glassy SiO2, one NH3 molecule, bottleneck of one cell, ring = 9 Si + 9 O, d(bottleneck center–nearest atom) = 2.17 Å in the unperturbed host, guest–host d_min = 2.05 Å for H···O | transition-state theory on r²SCAN+rVV10 (remark: not checked against measurements; a learned potential made the glass; uncertain by an order of magnitude or more; a real film may be far more permeable) | log₁₀ gas permeability in mol·m/(m²·s·Pa), that cell, dilute limit, 200 °C: -19.1 | log₁₀ gas permeability in mol·m/(m²·s·Pa), that cell, dilute limit, 400 °C: -18.1 | log₁₀ gas permeability in mol·m/(m²·s·Pa), that cell, dilute limit, 900 °C: -16.9
bare ruthenium(0001), HfCl4 adsorbed on a full inhibitor layer of methanethiol (bound by MeSH → CH3S* + ½ H2; 6.3 per nm²), less one molecule per cell,, 1.57 nm² slab cell, gas phase at 10 Pa | transition-state theory on r²SCAN+rVV10 (remark: not checked against measurements; with estimated vibrations) | log10 of the equilibrium fractional coverage by the intact molecule at 250 °C, ignoring reactions: 0.0
amorphous indium gallium oxide with an atomic In:Ga ratio of 1:1, Ga atom (bonded to 4 O; 2.99 Å from the defect) at an O vacancy holding one H (charge +1; as H on metal; the missing O was bonded to 3 In and 1 Ga; nearest metals Ga at 1.8 Å, In at 2.3 Å, In at 2.4 Å, Ga at 3.2 Å and In at 3.3 Å) | LAK on r²SCAN geometries (remark: such values missed their lab check; a learned potential made the glass) | ⁷¹Ga C_Q: 9.9 MHz
reaction of the F⁻ anion with GeF3–OGe(OH)3 (model compound for GeO2) that cleaves the Ge–O linkage in water, 1 M etchant, 3 more waters treated explicitly, associative channel | PBE0-D3(BJ)/SMD//B3LYP-D4 (remark: this method missed its lab check; no saddle was found, so a constrained structure stands in for it; in ωB97M-V/SMD it lies below a neighboring minimum, so is no barrier from that side) | activation free energy from the separated reactants to the first transition state (Ge–F bond formation) at 25 °C: 9.7 kJ mol⁻¹
gaseous Al(CH3CH(CH2)CH3)2(EtCp) | PBE0-D3(BJ) | μD: 1.15 D | HOMO energy level: -5.85 eV | theoretical HOMO-LUMO gap: 5.57 eV | zero-point vibrational energy: 1005.0 kJ mol⁻¹ | S°(298 K): 605 J/(mol K)
amorphous InGaZnO4 (cooled at 270 K/ps), O atom (bonded to 1 In, 2 Ga and 1 Zn; 3.43 Å from the defect) at an O vacancy holding two H (charge 0; as two H on metals; the missing O was bonded to 3 Zn; nearest metals Zn at 1.6 Å, Zn at 2.1 Å, Zn at 2.3 Å, Zn at 3.1 Å and In at 3.7 Å) | r²SCAN (remark: not checked against measurements; a learned potential made the glass; with the core hole its sign may differ) | O 1s XPS binding energy shift (initial-state approximation) referenced to the mean of all O sites in the defect-free film: 0.19 eV | initial-state oxygen 1s core-electron binding energy minus that of the same atom without the defect: -0.08 eV
gaseous TaF5(OH2)⁺, doublet, rearranged, cation of: aquapentafluorotantalum | ωB97X-D3(BJ) | zero-point vibrational energy: 0.835 eV
Si2Cl6 on Si-terminated NbSi2(10-12) with a preadsorbed CH3O density of 3.9 × 10¹⁴ cm⁻², A = 1.53 nm² | rev-vdW-DF2 (remark: the surface itself rearranges; the layer rearranges into a higher form than its reference, and a lower one may exist; an adsorbed state may be short-lived) | shortest Si-Si bond length at the adsorbate/surface interface: 2.34 Å | minimum bond length from adsorbed-species chlorine to surface niobium: 2.64 Å | longest Cl-Si bond length in the adsorbate: 2.46 Å | length of the Si–Si bond in the adsorbed state: 2.37 Å
a-HfO2 (6.7 OH/nm²), H2 adsorbed on a full inhibitor layer of bis(dimethylamino)dimethylsilane (bound by SiMe2(NMe2)2 + H* → SiC4H12N* + C2H7N; 1.7 per nm²), supercell area of 1.19 nm² | r²SCAN+rVV10 (remark: one patch of a glass that a learned potential made) | shift in the slab cell's dipole moment caused by adsorption (positive end towards vacuum counted as positive): 0.00 e Å | vibrational zero-point term in the adsorption energy: 0.04 eV | harmonic adsorption entropy at 250 °C and 1 bar: -57 J/(mol K)
beta-N4Si3, Re at the Si position, N↑ − N↓ equivalent to 1 μB at q = -4 and 2 μB at q = -5, higher-lying local minimum at q = -5 | HISS (remark: one charge is never the lowest (negative U); an unsure charge correction; this method missed its lab check) | (4−/5−) charge transition level above the VBM: 6.34 eV | (4−/5−) charge transition level below the CBM: 0.29 eV
the reaction cyclo[CH2CH2CH2CHCHCH]* → chd* + H* on Rh(111), chd: 1,3-cyclohexadiene | optB88-vdW//rev-vdW-DF2 (remark: the same calculation in rev-vdW-DF2 missed its lab check) | Ea from the adsorbed reactant: 0.59 eV
first intermediate (INT1) in the aqueous reaction of HCl with SiF3-N(SiH3)2 (silicon nitride cluster model, Si-N scission), 3 further explicit waters, etchant at 1 mol/L, its parts already together, associative path; at this point: adduct | ωB97M-V/SMD//B3LYP-D4 | Si–N(leaving group) Wiberg bond index: 0.75 | IAO partial charge of the central Si: 1.98 e | leaving N atom charge (IAO): -1.33 e | WBI(Si–O, new bond): 0.52